Calculated properties

| Compound | Space group | Functional | Result |
|---|---|---|---|
| La-Cu-Ag compound La₂Cu₃Ag | No. 69 | r2SCAN | interband imaginary permittivity ε″ at 0.5 eV 46; interband imaginary permittivity ε″ at 0.75 eV 47; interband imaginary permittivity ε″ at 1 eV 55; interband imaginary permittivity ε″ at 1.25 eV 41; interband imaginary permittivity ε″ at 1.5 eV 18; interband imaginary permittivity ε″ at 2 eV 6.1 |
| copper arsenide Cu₇As | No. 225 | r2SCAN | interband imaginary permittivity ε″ at 0.5 eV 109; interband imaginary permittivity ε″ at 0.75 eV 94; interband imaginary permittivity ε″ at 1 eV 71; interband imaginary permittivity ε″ at 1.25 eV 38; interband imaginary permittivity ε″ at 1.5 eV 21; interband imaginary permittivity ε″ at 2 eV 12 |
| copper palladium selenide CuPdSe₄ | No. 12 | r2SCAN | interband imaginary permittivity ε″ at 0.5 eV 86; interband imaginary permittivity ε″ at 0.75 eV 70; interband imaginary permittivity ε″ at 1 eV 64; interband imaginary permittivity ε″ at 1.25 eV 40; interband imaginary permittivity ε″ at 1.5 eV 28; interband imaginary permittivity ε″ at 2 eV 19 |
| scandium nickel carbide ScNi₃C | No. 221 | r2SCAN | interband imaginary permittivity ε″ at 3 eV 14; interband imaginary permittivity ε″ at 5 eV 6.9 |
| La-Ni-Ag compound LaNiAg₂ | No. 63 | r2SCAN | interband imaginary permittivity ε″ at 3 eV 11; interband imaginary permittivity ε″ at 5 eV 5.9 |
| La-Pt compound LaPt | No. 62 | r2SCAN | interband imaginary permittivity ε″ at 3 eV 14; interband imaginary permittivity ε″ at 5 eV 9.1 |
| Ca2Zn | I4/mcm | r2SCAN | interband imaginary permittivity ε″ at 0.5 eV 58; interband imaginary permittivity ε″ at 0.75 eV 24; interband imaginary permittivity ε″ at 1 eV 31; interband imaginary permittivity ε″ at 1.25 eV 15; interband imaginary permittivity ε″ at 1.5 eV 10; interband imaginary permittivity ε″ at 2 eV 3.7 |
| In-Ga compound InGa₄ | No. 69 | r2SCAN | interband imaginary permittivity ε″ at 0.5 eV 153; interband imaginary permittivity ε″ at 0.75 eV 69; interband imaginary permittivity ε″ at 1 eV 58; interband imaginary permittivity ε″ at 1.25 eV 57; interband imaginary permittivity ε″ at 1.5 eV 45; interband imaginary permittivity ε″ at 2 eV 19 |
| niobium manganese silicide NbMnSi | No. 189 | r2SCAN | interband imaginary permittivity ε″ at 3 eV 15; interband imaginary permittivity ε″ at 5 eV 9.8 |
| Fe-Rh-Ga compound FeRh₃Ga₂ | No. 164 | r2SCAN | interband imaginary permittivity ε″ at 3 eV 18; interband imaginary permittivity ε″ at 5 eV 6.2 |
| Ca-Mg-In compound Ca₂MgIn₅ | No. 139 | r2SCAN | interband imaginary permittivity ε″ at 0.5 eV 79; interband imaginary permittivity ε″ at 0.75 eV 74; interband imaginary permittivity ε″ at 1 eV 67; interband imaginary permittivity ε″ at 1.25 eV 49; interband imaginary permittivity ε″ at 1.5 eV 33; interband imaginary permittivity ε″ at 2 eV 15 |
| Ba-Mg-In compound BaMg₆In₂ | No. 123 | r2SCAN | interband imaginary permittivity ε″ at 0.5 eV 55; interband imaginary permittivity ε″ at 0.75 eV 38; interband imaginary permittivity ε″ at 1 eV 30; interband imaginary permittivity ε″ at 1.25 eV 55; interband imaginary permittivity ε″ at 1.5 eV 31; interband imaginary permittivity ε″ at 2 eV 18 |
| Y2GaSe | R-3m | r2SCAN | interband imaginary permittivity ε″ at 0.5 eV 11; interband imaginary permittivity ε″ at 0.75 eV 18; interband imaginary permittivity ε″ at 1 eV 22; interband imaginary permittivity ε″ at 1.25 eV 21; interband imaginary permittivity ε″ at 1.5 eV 18; interband imaginary permittivity ε″ at 2 eV 10 |
| Ca-Mg-Pd compound Ca₃MgPd₄ | No. 123 | r2SCAN | interband imaginary permittivity ε″ at 3 eV 5.2; interband imaginary permittivity ε″ at 5 eV 3.8 |
| TiGaAl | I41/amd | r2SCAN | interband imaginary permittivity ε″ at 3 eV 12; interband imaginary permittivity ε″ at 5 eV 19 |
| C₂₀H₂₈AuS₆ | No. 2 | r2SCAN+rVV10 | interband imaginary permittivity ε″ at 3 eV 0.47; interband imaginary permittivity ε″ at 5 eV 1.2 |
| Sr-Ag-Al compound Sr₁₂Ag₆Al | No. 204 | r2SCAN | interband imaginary permittivity ε″ at 0.5 eV 82; interband imaginary permittivity ε″ at 0.75 eV 53; interband imaginary permittivity ε″ at 1 eV 27; interband imaginary permittivity ε″ at 1.25 eV 16; interband imaginary permittivity ε″ at 1.5 eV 15; interband imaginary permittivity ε″ at 2 eV 11 |
| lanthanum palladium zinc arsenide La₂Pd₄ZnAs₃ | No. 115 | r2SCAN | interband imaginary permittivity ε″ at 0.5 eV 73; interband imaginary permittivity ε″ at 0.75 eV 34; interband imaginary permittivity ε″ at 1 eV 20; interband imaginary permittivity ε″ at 1.25 eV 17; interband imaginary permittivity ε″ at 1.5 eV 16; interband imaginary permittivity ε″ at 2 eV 13 |
| ruthenium zinc silicide Ru₄ZnSi₃ | No. 123 | r2SCAN | interband imaginary permittivity ε″ at 0.5 eV 38; interband imaginary permittivity ε″ at 0.75 eV 14; interband imaginary permittivity ε″ at 1 eV 6.3; interband imaginary permittivity ε″ at 1.25 eV 3.9; interband imaginary permittivity ε″ at 1.5 eV 3.1; interband imaginary permittivity ε″ at 2 eV 6.0 |
| nickel rhodium telluride Ni₈RhTe₈ | No. 225 | r2SCAN | interband imaginary permittivity ε″ at 3 eV 8.2; interband imaginary permittivity ε″ at 5 eV 7.1 |
| Sc-Fe-Rh compound Sc₂FeRh | No. 123 | r2SCAN | interband imaginary permittivity ε″ at 0.5 eV 53; interband imaginary permittivity ε″ at 0.75 eV 43; interband imaginary permittivity ε″ at 1 eV 36; interband imaginary permittivity ε″ at 1.25 eV 24; interband imaginary permittivity ε″ at 1.5 eV 17; interband imaginary permittivity ε″ at 2 eV 14 |
| Sr-Ca-Au-Al compound Sr₂CaAu₄Al₃ | No. 115 | r2SCAN | interband imaginary permittivity ε″ at 3 eV 6.3; interband imaginary permittivity ε″ at 5 eV 4.8 |
| Ag3Al4 | Imm2 | r2SCAN | interband imaginary permittivity ε″ at 3 eV 10; interband imaginary permittivity ε″ at 5 eV 2.6 |
| La5Pd2Pt5 | C2/m | r2SCAN | interband imaginary permittivity ε″ at 0.5 eV 79; interband imaginary permittivity ε″ at 0.75 eV 41; interband imaginary permittivity ε″ at 1 eV 23; interband imaginary permittivity ε″ at 1.25 eV 17; interband imaginary permittivity ε″ at 1.5 eV 14; interband imaginary permittivity ε″ at 2 eV 15 |
| Ca2PtIn8 | P4/mmm | r2SCAN | interband imaginary permittivity ε″ at 3 eV 8.4; interband imaginary permittivity ε″ at 5 eV 5.4 |
| ScRhIrGa | F-43m | r2SCAN | interband imaginary permittivity ε″ at 3 eV 11; interband imaginary permittivity ε″ at 5 eV 16 |
| Y₂Sc₂Si₂N | No. 139 | r2SCAN | interband imaginary permittivity ε″ at 0.5 eV 29; interband imaginary permittivity ε″ at 0.75 eV 20; interband imaginary permittivity ε″ at 1 eV 18; interband imaginary permittivity ε″ at 1.25 eV 14; interband imaginary permittivity ε″ at 1.5 eV 14; interband imaginary permittivity ε″ at 2 eV 17 |
| titanium platinum nitride Ti₃PtN | No. 74 | r2SCAN | interband imaginary permittivity ε″ at 3 eV 16; interband imaginary permittivity ε″ at 5 eV 10 |
| titanium niobium tin nitride Ti₂NbSnN | No. 63 | r2SCAN | interband imaginary permittivity ε″ at 0.5 eV 48; interband imaginary permittivity ε″ at 0.75 eV 46; interband imaginary permittivity ε″ at 1 eV 37; interband imaginary permittivity ε″ at 1.25 eV 34; interband imaginary permittivity ε″ at 1.5 eV 25; interband imaginary permittivity ε″ at 2 eV 17 |
| Co-Ru-Ir compound Co₃RuIr₄ | No. 123 | r2SCAN | interband imaginary permittivity ε″ at 0.5 eV 170; interband imaginary permittivity ε″ at 0.75 eV 113; interband imaginary permittivity ε″ at 1 eV 81; interband imaginary permittivity ε″ at 1.25 eV 66; interband imaginary permittivity ε″ at 1.5 eV 53; interband imaginary permittivity ε″ at 2 eV 39 |
| Pd-Au-Sn compound PdAuSn₂ | No. 164 | r2SCAN | interband imaginary permittivity ε″ at 3 eV 7.8; interband imaginary permittivity ε″ at 5 eV 4.6 |
| ThCr2Si2-type TlCo2S2 | I4/mmm | r2SCAN | interband imaginary permittivity ε″ at 0.5 eV 0.62; interband imaginary permittivity ε″ at 0.75 eV 1.3; interband imaginary permittivity ε″ at 1 eV 5.4; interband imaginary permittivity ε″ at 1.25 eV 6.2; interband imaginary permittivity ε″ at 1.5 eV 5.3; interband imaginary permittivity ε″ at 2 eV 12 |